Computed values

an isolated Hf adatom at the A step of stepped Ti(0001) (square microfacet) was studied in PBEsol, where its nearest-neighbor Ti distance at the step foot equals 2.68 Å and its absolute Hirshfeld spin moment at the foot of the step equals 0.01 μB.
an isolated Au adatom on F-terminated TiN(111) (a full F monolayer in place of the next N layer) was studied in r2SCAN+rVV10 (remark: the adatom is metastable, as it's lower once it enters or rearranges the surface; an idealized termination), where its d_min(adatom–Ti) at the lowest-energy adsorption site equals 2.66 Å, its elevation above the unadsorbed surface's outermost atom at the energetically lowest site equals 1.71 Å, its Bader charge at the preferred adsorption site equals -0.40 e and its absolute Hirshfeld spin moment of the adatom at its most stable site equals 0.04 μB.